Calculated properties

We ran r2SCAN-D4//ωB97X-D3(BJ) on the gas-phase dissociative electron attachment e⁻ + TiH(vinyl)3 → TiH(vinyl)2 + C2H3⁻ (remark: not checked against measurements) and found that its thermodynamic threshold (T = 0 K) is 2.31 eV.
We ran PBE0-D3(BJ)//ωB97X-D3(BJ) on the gas-phase dissociative ionization e⁻ + Mg(EtCp)(OH) → Mg(OH) + EtCp⁺ + 2 e⁻ (remark: not checked against measurements; a ground state's spin is unsure) and found that its thermodynamic threshold (T = 0 K) is 11.13 eV.
When the gas-phase dissociative ionization e⁻ + Cu(OH)(iPr-amd) → Cu(iPr-amd)⁺ + OH + 2 e⁻ (iPr-amd: N,N'-diisopropylacetamidinato) is calculated with PBE0-D3(BJ)//ωB97X-D3(BJ) (remark: not checked against measurements), the thermodynamic threshold (T = 0 K) is 9.83 eV.
We ran CCSD(T)//ωB97X-D3(BJ) on the gas-phase ion-pair formation e⁻ + La(NH2)(NMe2)2 → La(NMe2)2⁺ + NH2⁻ + e⁻ (remark: not checked against measurements) and found that its thermodynamic threshold (T = 0 K) is 7.83 eV.
When the gas-phase dissociative electron attachment e⁻ + ScCp2Br → ScCp2 + Br⁻ is calculated with r2SCAN-D4//ωB97X-D3(BJ) (remark: not checked against measurements), the thermodynamic threshold (T = 0 K) is 1.11 eV.
We ran B2GP-PLYP-D3(BJ)//ωB97X-D3(BJ) on the gas-phase dissociative electron attachment e⁻ + V(NtBu)F3 → V(NtBu)F2 + F⁻ (remark: not checked against measurements; the double hybrid and the other functionals disagree; spin-contaminated) and found that its thermodynamic threshold (T = 0 K) is 2.84 eV.
When the gas-phase ion-pair formation e⁻ + Si(OMe)3(acac) → Si(OMe)2(acac)⁺ + OCH3⁻ + e⁻ (acac: acetylacetonato) is calculated with B2GP-PLYP-D3(BJ)//ωB97X-D3(BJ) (remark: not checked against measurements), the thermodynamic threshold (T = 0 K) is 6.99 eV.
We ran PBE0-D3(BJ)//ωB97X-D3(BJ) on the gas-phase ion-pair formation e⁻ + PtCpMe3 → PtMe3⁺ + Cp⁻ + e⁻ (remark: not checked against measurements) and found that its thermodynamic threshold (T = 0 K) is 7.92 eV.
When the gas-phase dissociative ionization e⁻ + Ge(dmae)2 → Ge(dmae)⁺ + dmae + 2 e⁻ (dmae: 2-dimethylaminoethoxo) is calculated with r2SCAN-D4//ωB97X-D3(BJ) (remark: not checked against measurements), the thermodynamic threshold (T = 0 K) is 9.10 eV.
When the gas-phase dissociative ionization e⁻ + SnMe3(NiPr2) → SnMe3 + NiPr2⁺ (rearranged) + 2 e⁻ is calculated with PBE0-D3(BJ)//ωB97X-D3(BJ) (remark: not checked against measurements), the thermodynamic threshold (T = 0 K) is 7.16 eV.
When the gas-phase dissociative ionization e⁻ + CoCp(C2Me2)(CO) → CoCp(C2Me2)⁺ + CO + 2 e⁻ (C2Me2: 2-butyne) is calculated with r2SCAN-D4//ωB97X-D3(BJ) (remark: not checked against measurements; the double hybrid and the other functionals disagree), the thermodynamic threshold (T = 0 K) is 8.18 eV.
We ran r2SCAN-D4//ωB97X-D3(BJ) on the gas-phase ion-pair formation e⁻ + MoCl(NCMe)2 → Mo(NCMe)2⁺ (rearranged) + Cl⁻ + e⁻ (NCMe: acetonitrile) (remark: not checked against measurements) and found that its thermodynamic threshold (T = 0 K) is 6.65 eV.
We ran ωB97M-V//ωB97X-D3(BJ) on the gas-phase dissociative electron attachment e⁻ + YCl2(NMe2) → YCl2 + NMe2⁻ (remark: not checked against measurements) and found that its thermodynamic threshold (T = 0 K) is 3.34 eV.
When the gas-phase dissociative ionization e⁻ + PtCl2(tmeda) → PtCl2⁺ + tmeda + 2 e⁻ (tmeda: tetramethylethylenediamine) is calculated with B2GP-PLYP-D3(BJ)//ωB97X-D3(BJ) (remark: not checked against measurements), the thermodynamic threshold (T = 0 K) is 14.11 eV.
When the gas-phase dissociative electron attachment e⁻ + FeCpMe(CO)2 → FeMe(CO)2⁻ + Cp is calculated with B2GP-PLYP-D3(BJ)//ωB97X-D3(BJ) (remark: not checked against measurements; the double hybrid and the other functionals disagree), the thermodynamic threshold (T = 0 K) is 3.21 eV.
We ran r2SCAN-D4//ωB97X-D3(BJ) on the gas-phase dissociative ionization e⁻ + Nb(SiMe3)Cl4 → Nb(SiMe3)Cl3 + Cl⁺ + 2 e⁻ (remark: not checked against measurements) and found that its thermodynamic threshold (T = 0 K) is 16.54 eV.
When the gas-phase ion-pair formation e⁻ + GeH(NMe2) → GeH⁻ + NMe2⁺ (rearranged) + e⁻ is calculated with PBE0-D3(BJ)//ωB97X-D3(BJ) (remark: not checked against measurements), the thermodynamic threshold (T = 0 K) is 7.89 eV.
When Cl⁻ production by DEA to gas-phase Ga(SiCl3)Cl2 with Ga(SiCl3)Cl as the neutral fragment is calculated with CCSD(T)//ωB97X-D3(BJ) (remark: not checked against measurements), the thermodynamic threshold (T = 0 K) is 0.71 eV.
We ran ωB97M-V//ωB97X-D3(BJ) on the gas-phase ion-pair formation e⁻ + SeH(NHtBu) → Se(NHtBu)⁺ + H⁻ + e⁻ (remark: not checked against measurements) and found that its thermodynamic threshold (T = 0 K) is 9.72 eV.
We ran PBE0-D3(BJ)//ωB97X-D3(BJ) on the gas-phase electron-impact dissociative ionization Cr(CO)5(OH2) + e⁻ → H2O⁺ + Cr(CO)5 + 2e⁻ (remark: not checked against measurements) and found that its thermodynamic threshold (T = 0 K) is 13.14 eV.
When the gas-phase dissociative ionization e⁻ + SiCpMe3 → SiCpMe2 + CH3⁺ + 2 e⁻ is calculated with CCSD(T)//ωB97X-D3(BJ) (remark: not checked against measurements), the thermodynamic threshold (T = 0 K) is 13.73 eV.
When the gas-phase dissociative ionization e⁻ + LaEt2(OH) → LaEt(OH)⁺ (rearranged) + C2H5 + 2 e⁻ is calculated with B2GP-PLYP-D3(BJ)//ωB97X-D3(BJ) (remark: not checked against measurements), the thermodynamic threshold (T = 0 K) is 7.33 eV.
We ran r2SCAN-D4//ωB97X-D3(BJ) on the gas-phase dissociative electron attachment e⁻ + Y(OH)(OEt)2 → Y(OEt)2 + OH⁻ (remark: not checked against measurements) and found that its thermodynamic threshold (T = 0 K) is 3.47 eV.
We ran PBE0-D3(BJ)//ωB97X-D3(BJ) on the gas-phase dissociative electron attachment e⁻ + SeMePh → SePh + CH3⁻ (remark: not checked against measurements) and found that its thermodynamic threshold (T = 0 K) is 2.54 eV.